bare Rh(111), Cl atom (bonded to 3 Rh of the surface) of the adsorbed product of the step HfCl4 → HfCl3* + Cl*, coverage 1.01 per nm² by r2SCAN+rVV10 (remark: the product may have lower forms) -> min. Cl-Rh bond length (to surface) 2.43 angstrom, largest Cl(adsorbate)–Rh(surface) bond distance 2.44 angstrom, height above the topmost non-hydrogen atom of the adsorbate-free surface 1.9 angstrom